Simulation summary

Formula & Symmetry & Case & Method & Remark & p-projected spin magnetization within the atom's PAW sphere [electrons] \\
\hline
monoclinic ZrO2 & P21/c & La on Zr's site next to interstitial H, charge +1, spin 1/2, about C1 symmetry, nucleus: O with 2 Zr at 2.06 to 2.13 Å, 1 O at 2.10 Å and 1 La at 2.35 Å, with the most spin & HSE & a lower, rearranged state exists & 0.428 \\
HfZrO₄ & Pc, no. 7 & pair made of Al replacing Hf and Al replacing Hf, polar orthorhombic phase, Hf and Zr in alternate (001) planes, charge -1, spin 1/2, about C1 symmetry, nucleus: O with 1 Al at 1.86 Å, 1 Zr at 2.17 Å and 1 Hf at 2.26 Å, 2.86 Å from the atom with the most spin & HSE & this charge is never the stable one & 0.027 \\
baddeleyite-type HfO₂ & - & pair made of Sn replacing Hf and Nb replacing Hf, charge 0, spin 1/2, about C1 symmetry, nucleus: O with 3 Hf at 2.14 to 2.25 Å and 1 Sn at 2.21 Å, 4.0 Å from the atom with the most spin & HSE & - & 0.003 \\
wurtzite AlN & P63mc & Ru on Al's site, charge +2, spin 1/2, about Cs symmetry, nucleus: N with 3 Al at 1.95 to 1.96 Å and 1 Ru at 1.96 Å, 1.96 Å from the atom with the most spin & HSE & - & 0.033 \\
α-Al2O3 & R-3c & Ca on Al's site next to Ge on Al's site, charge +2, spin 1, about C1 symmetry, nucleus: O with 4 Al at 1.88 to 2.15 Å and 1 O at 2.13 Å, 7.14 Å from the atom with the most spin & HSE & - & 0.413 \\
zircon-type HfSiO₄ & - & pair made of N replacing O and Al replacing Si, charge +3, spin 1/2, about C1 symmetry, nucleus: N with 1 O at 1.16 Å, part of the defect and with the most spin & HSE & - & 0.499 \\
rutile SnO₂ & P4₂/mnm, no. 136 & Co replacing Sn, charge +1, spin 1, about C2v symmetry, nucleus: O with 1 Co at 1.91 Å and 2 Sn at 2.09 to 2.11 Å, 1.91 Å from the atom with the most spin, mean of 4 alike & HSE & the ground state is unsure & 0.023 \\
h-BN & - & pair made of Be replacing B and Al replacing B, at the measured lattice, charge 0, spin 1/2, about C1 symmetry, nucleus: N with 3 B at 1.43 to 1.47 Å, 2.4 Å from the atom with the most spin & HSE & - & 0.034 \\
hexagonal La₂O₃ & - & Ni replacing La, charge +1, spin 2, about Cs symmetry, nucleus: O with 1 Ni at 1.87 Å and 3 La at 2.52 to 2.62 Å, 1.87 Å from the atom with the most spin & HSE & a lower, rearranged state exists & 0.192 \\
α-quartz SiO₂ & P3₂21, no. 154 & Bi replacing Si, charge 0, spin 1/2, about C1 symmetry, nucleus: O with 1 Si at 1.60 Å and 1 Bi at 2.02 Å, 3.15 Å from the atom with the most spin & HSE & - & 0.053 \\
MgO & Fm-3m & Pt on Mg's site, charge +1, spin 1/2, about D4h symmetry, nucleus: O with 5 Mg at 2.02 to 2.11 Å and 1 Pt at 2.26 Å, 2.26 Å from the atom with the most spin, mean of 2 alike & HSE & - & 0.135 \\